First-principles data

According to PET-OMat-S (machine-learned potential), ordered Cd0.2Hg0.8S0.2Te0.8 in #44 has an E_f of -0.22 eV atom⁻¹. According to WC, nitrogen incorporated on the oxygen sublattice (site 1 of 3) in Ba2Lu2O5 in #46 (1 in 20) (remark: doubtful) has a computed widest band gap in the vicinity of the Fermi level of 2.264 eV. According to DFT (r2SCAN), the MnNi3 (0001) surface in #166 (10.1 Å film) has a DOS within ~0.2 eV of EF of 0.700 states/eV per atom, a spin polarisation in the vicinity of the Fermi level of -45.91 % and a max. atomic spin moment ms of 3.896 μ_B. At the DFT-PBEsol level, Hf3Rh2NiGa3 in P-62m shows a minimum optical phonon frequency ω_min at the Γ point (imaginary modes negative) of 89.27 cm-1. According to hybrid DFT (HSE06), the ZrTa2 (10-10) surface in #194 (9.6 Å film) (remark: doubtful: it includes the strain energy of another functional's geometry) has a surface energy γ of 2.02 J/m2. According to DFT-PBEsol, ordered ZrIn0.5Al0.5 in #119 has a V/N of 20.5 Å3/atom. At the hybrid DFT (HSE06) level, the RbLiZnO2 (110) surface in #12 (12.7 Å film) shows a computed minimum direct band gap of 2.913 eV. At the MS1 level, CrBO4 in #82 shows a net magnetic moment μ of 0.17 μ_B/atom. At the vdW-DF2 level, the MnCu4S5 (100) surface in #82 (16.2 Å film) shows a WF of 5.71 eV. At the hybrid DFT (HSE06) level, the La2RuCo3 (10-10) surface in #194 (13.3 Å film) shows a net magnetic moment μ of 0.87 μ_B/atom. According to r2SCAN+SOC, LaRu2B2 in #70 has a DOS within ~0.2 eV of EF of 0.404 states/eV per atom. According to DFT (r2SCAN), a neutral S vacancy (site 5 of 5) in CdZn5S5Se in Cm (36-atom cell, from the pure elements) has a formation energy of 3.69 eV. According to hybrid DFT (HSE06), lead incorporated on the manganese sublattice (4-fold site) in YMn7O12 in #204 (1 in 14) (remark: not the ground state) has a DOS within ~0.4 eV of EF of 0.069 states/eV per atom, a spin polarisation in the vicinity of the Fermi level of 100 % and a max. atomic spin moment ms of 3.822 μ_B. At the DFT (r2SCAN) level, nickel incorporated on the cobalt sublattice in LaCo2 in #227 (1 in 16) (remark: doubtful) shows a DOS within ~0.4 eV of EF of 0.772 states/eV per atom, a spin polarisation in the vicinity of the Fermi level of -39.95 % and a total magnetization of the cell of 10.47 μ_B. At the PBEsol+D3(BJ) level, a neutral Se vacancy (site 1 of 6) in In7GaTe2Se6 in Pm (32-atom cell, from the pure elements) (remark: doubtful: it includes the strain energy of another functional's geometry) shows a formation energy of 2.69 eV. According to DFT (r2SCAN), the (010) surface of Au4Cu2Zn3 in C2/m (7.6 Å film) (remark: doubtful) has a DOS within ~0.2 eV of EF of 0.324 states/eV per atom.